Calculated properties

orthorhombic WTiO5 (Pmn2_1, no. 31), (100) surface, 9.5 Å film by vdW-DF-C09 -> computed band gap 1.1 eV
Cd4ZnTe5 (Cm), neutral Te vacancy (site 2 of 5), 30-atom cell by r2SCAN meta-GGA -> mean outward shift of the defect site's first shell of neighbours -0.419 Å, largest shift of a host atom 0.823 Å